Computed values

An O atom (bonded to 3 In and 1 Zn; 2.55 Å from the defect) at an O vacancy holding two H (charge +2; as one H on metal and a hydroxyl; the missing O was bonded to 3 In and 1 Zn; nearest metals In at 2.0 Å, In at 2.5 Å, In at 2.6 Å, Zn at 2.6 Å and In at 3.6 Å) in amorphous In-Ga-Zn-O (In:Ga:Zn = 5:1:3) was studied in LAK on r²SCAN geometries (remark: such values missed their lab check; a learned potential made the glass), where its ¹⁷O quadrupole coupling C_Q (eQV_zz/h) equals 1.44 MHz.
Within HSE06 on r²SCAN geometries, an O atom (bonded to 2 In and 1 Ga at 1.84 to 2.20 Å) in a-InGaZnO$_{4}$ (cooling rate 270 K/ps) (defect-free, quenched sample 1) (remark: such values missed their lab check; a learned potential made the glass; the sign means little, as η is near 1) is found to have a ¹⁷O quadrupole coupling C_Q (eQV_zz/h) of 6.07 MHz.
Within DFT (r2SCAN), an O atom (bonded to 3 In and 1 Ga at 1.85 to 2.30 Å) in amorphous In-Ga-Zn oxide (In:Ga:Zn = 3:1:1) (defect-free, quenched sample 2) (remark: such values missed their lab check; a learned potential made the glass) is found to have a ¹⁷O quadrupole coupling C_Q (eQV_zz/h) of 3.24 MHz and a quadrupolar asymmetry parameter η$_{Q}$ of 0.07.
Within LAK on r²SCAN geometries, an O atom (neighbours Zn at 1.99 Å (which has 3 O), Zn at 2.00 Å (4 O), Zn at 2.03 Å (4 O), In at 2.10 Å (5 O); 3.02 Å from the defect) at interstitial H (charge -1; as H on metal; nearest metals Zn at 1.7 Å, Zn at 1.7 Å, In at 2.8 Å, Ga at 3.0 Å and Zn at 3.4 Å) in amorphous In-Ga-Zn-O (In:Ga:Zn = 1:1:4) (remark: such values missed their lab check; a learned potential made the glass; usually not the lowest form at this charge) is found to have a ¹⁷O quadrupole coupling C_Q (eQV_zz/h) of 2.61 MHz and a quadrupolar asymmetry parameter η$_{Q}$ of 0.47.